Zr substituting for Ti in HfTiN2O (I4mm) (1 in 5) was studied in DD-r²SCANH, where its theoretical largest spacing between adjacent energy levels near the Fermi level equals 2.477 eV and its theoretical HOMO-LUMO energy gap ΔE_HL equals 2.477 eV.